First-principles data

Calculations on a (112̄0)-oriented Hf₂TiNbN₄ surface (space group R3m, No. 160) (7.8 Å film) with r2SCAN+D3(BJ) yield an electronic DOS in a window of about ±0.2 eV centered on the Fermi energy of 0.449 states/eV per atom.
Calculations on the (100) surface of MnCoGa (space group I4mm) (4.4 Å film) with DFT (PBEsol) yield an electronic DOS in a window of about ±0.2 eV centered on the Fermi energy of 0.703 states/eV per atom, a near-EF spin polarization of -11.99 % and a largest local magnetic moment (spin contribution) of 3.679 μB.
With hybrid DFT (HSE06), we obtain for a (100) slab of Hf₂IrCo₂ (about 10 Å thick (on the ordered crystal's own axes), with Fe for the outermost Co) an electronic DOS in a window of about ±0.2 eV centered on the Fermi energy of 0.384 states/eV per atom, a near-EF spin polarization of 29.03 % and a largest local magnetic moment (spin contribution) of 3.207 μB.
With WC, we obtain for MgYGe (space group I4/mmm, No. 139) an electronic DOS in a window of about ±0.2 eV centered on the Fermi energy of 0.352 states/eV per atom.
Calculations on a two-dimensional (2D) nanosheet of ZrPt₂Se₄Te₂ (space group Cm, No. 8) (2 layers) with rVV10 yield an electronic DOS in a window of about ±0.2 eV centered on the Fermi energy of 0.213 states/eV per atom.
With DFT (r2SCAN), we obtain for a (001)-oriented CoRuP₂ surface (space group P2₁/m, No. 11) (17.3 Å film) an electronic DOS in a window of about ±0.2 eV centered on the Fermi energy of 0.411 states/eV per atom.
Calculations on a (110)-oriented Ti₂Nb₂CN₃ surface (space group P4/mmm, No. 123) (10.8 Å film) with r2SCAN+D3(BJ) yield an electronic DOS in a window of about ±0.2 eV centered on the Fermi energy of 0.389 states/eV per atom.
Calculations on a (100)-oriented TiVGe surface (space group P4/nmm, No. 129) (10.6 Å film) with hybrid DFT (HSE06) yield an electronic DOS in a window of about ±0.2 eV centered on the Fermi energy of 0.594 states/eV per atom.
Calculations on a (110) slab of MgTiCuIn (about 11 Å thick) with DFT (PBEsol) yield an electronic DOS in a window of about ±0.2 eV centered on the Fermi energy of 0.958 states/eV per atom.
Calculations on the (110) surface of Mn2AlSi (space group P4/mmm) (8.1 Å film) with DFT (PBEsol) yield an electronic DOS in a window of about ±0.2 eV centered on the Fermi energy of 0.638 states/eV per atom, a near-EF spin polarization of -37.37 % and a largest local magnetic moment (spin contribution) of 2.267 μB.
Calculations on a (110)-oriented ZnSn₄ surface (space group Ccce, No. 68) (11.3 Å film) with SG4 yield an electronic DOS in a window of about ±0.2 eV centered on the Fermi energy of 0.392 states/eV per atom.
Calculations on a (101̄0)-oriented AuPd₂InSn₂ surface (space group P3̄m1, No. 164) (15.9 Å film) with optB88-vdW yield an electronic DOS in a window of about ±0.2 eV centered on the Fermi energy of 0.481 states/eV per atom.
With hybrid DFT (HSE06), we obtain for a (110) film of VWFe2 (about 8 Å thick) an electronic DOS in a window of about ±0.2 eV centered on the Fermi energy of 0.617 states/eV per atom.
Calculations on a (100)-oriented tetragonal chromium monoboride surface (space group I4₁/amd, No. 141) (4.3 Å film) with DFT (r2SCAN) (remark: doubtful) yield an electronic DOS in a window of about ±0.2 eV centered on the Fermi energy of 0.645 states/eV per atom, a near-EF spin polarization of 12.79 % and a largest local magnetic moment (spin contribution) of 2.311 μB.
Calculations on the (110) surface of Ti5Pt4Pd (space group P4/mmm) (5.9 Å film) with DFT (PBEsol) yield an electronic DOS in a window of about ±0.2 eV centered on the Fermi energy of 1.514 states/eV per atom.
With v2-sregTM, we obtain for a two-dimensional (2D) nanosheet of niobium(IV) telluride (space group P6̄m2, No. 187) (3 layers) an electronic DOS in a window of about ±0.2 eV centered on the Fermi energy of 0.981 states/eV per atom.